DFT results

[vdW-DF3-opt2] matlockite-type BiOBr: computed least direct gap = 2.27 eV [lab value: smallest direct gap = 3.0 eV (293 K, optical absorption)]
[HSE] otavite (CdCO3) (space group R-3c): computed least direct gap = 5.58 eV